Simulation summary

crystal; space group; system; functional; remark; result
Hf2TiNi; P4/mmm; Nb substituting for Hf, 1 in 16; DFT-r2SCAN; -; D(E) averaged from about 0.4 eV below to about 0.4 eV above E_F 0.980 states/eV per atom
rhombohedral Au5Sn; #155; Ta-on-Au substitution (Ta_Au) (next to 10 Au and 2 Sn), 1/20 substitution; BEEF-vdW; doubtful: it includes the strain energy of another functional's geometry; substitutional energy 0.8 eV